DFT results

CuAsO$_{3}$ (R$\bar{3}$, #148) | DFT-HSE06 | theoretical minimum direct energy gap: 0.90 eV